Crystal  Space group  Functional  Result
grossite monocalcium dialuminate  -  DFT (r2SCAN)  average vibrational frequency of the calcium atoms 213 1/cm; average vibrational frequency of the aluminum atoms 479 1/cm; average vibrational frequency of the oxygen atoms 495 1/cm
Cu3 F3 O4 P1  R3  DFT (r2SCAN)  average vibrational frequency of the copper atoms 195 1/cm; average vibrational frequency of the phosphorus atoms 611 1/cm; average vibrational frequency of the oxygen atoms 508 1/cm; average vibrational frequency of the fluorine atoms 295 1/cm
Ba1 Bi2 Ga2 O7  C2  DFT (r2SCAN)  average vibrational frequency of the barium atoms 90 1/cm; average vibrational frequency of the bismuth atoms 109 1/cm; average vibrational frequency of the gallium atoms 248 1/cm; average vibrational frequency of the oxygen atoms 409 1/cm
Rb2Cr2O7  C2/c  DFT (r2SCAN)  average vibrational frequency of the rubidium atoms 76 1/cm; average vibrational frequency of the chromium atoms 431 1/cm; average vibrational frequency of the oxygen atoms 427 1/cm
zirconium(IV) selenide  R-3m  r²SCAN+rVV10  average vibrational frequency of the zirconium atoms 148 1/cm; average vibrational frequency of the selenium atoms 147 1/cm
Ca2 Mn1 O6 W1  R3  r²SCAN+U  average vibrational frequency of the calcium atoms 210 1/cm; average vibrational frequency of the manganese atoms 199 1/cm; average vibrational frequency of the tungsten atoms 188 1/cm; average vibrational frequency of the oxygen atoms 422 1/cm
Cs2H6TeO6Cl2  P21/c  DFT (r2SCAN)  average vibrational frequency of the cesium atoms 55 1/cm; average vibrational frequency of the hydrogen atoms 1618 1/cm; average vibrational frequency of the tellurium atoms 232 1/cm; average vibrational frequency of the chlorine atoms 124 1/cm; average vibrational frequency of the oxygen atoms 431 1/cm
V3GaC2  P63/mmc  DFT (r2SCAN)  average vibrational frequency of the vanadium atoms 290 1/cm; average vibrational frequency of the gallium atoms 155 1/cm; average vibrational frequency of the carbon atoms 633 1/cm
Zr2Zn  I4/mmm  DFT (r2SCAN)  average vibrational frequency of the zirconium atoms 141 1/cm; average vibrational frequency of the zinc atoms 128 1/cm
O7 Ta1 Y3  C222_1  DFT (r2SCAN)  average vibrational frequency of the yttrium atoms 183 1/cm; average vibrational frequency of the tantalum atoms 179 1/cm; average vibrational frequency of the oxygen atoms 422 1/cm
ZnIrTeO6  P-31c  DFT (r2SCAN)  average vibrational frequency of the zinc atoms 136 1/cm; average vibrational frequency of the iridium atoms 200 1/cm; average vibrational frequency of the tellurium atoms 232 1/cm; average vibrational frequency of the oxygen atoms 467 1/cm
NaGdMgWO6  P21  DFT (r2SCAN)  average vibrational frequency of the sodium atoms 184 1/cm; average vibrational frequency of the gadolinium atoms 134 1/cm; average vibrational frequency of the magnesium atoms 331 1/cm; average vibrational frequency of the tungsten atoms 197 1/cm; average vibrational frequency of the oxygen atoms 446 1/cm
L12 ScPt3  Pm-3m  DFT (r2SCAN)  average vibrational frequency of the scandium atoms 229 1/cm; average vibrational frequency of the platinum atoms 119 1/cm
O24 P6 Ta3 W1  R3  r²SCAN+U  average vibrational frequency of the tantalum atoms 190 1/cm; average vibrational frequency of the tungsten atoms 165 1/cm; average vibrational frequency of the phosphorus atoms 657 1/cm; average vibrational frequency of the oxygen atoms 518 1/cm
As1 P2 Sb1  Cm  r²SCAN+rVV10  average vibrational frequency of the antimony atoms 114 1/cm; average vibrational frequency of the arsenic atoms 151 1/cm; average vibrational frequency of the phosphorus atoms 273 1/cm
beta′-AgZn  Pm-3m  DFT (r2SCAN)  average vibrational frequency of the silver atoms 97 1/cm; average vibrational frequency of the zinc atoms 127 1/cm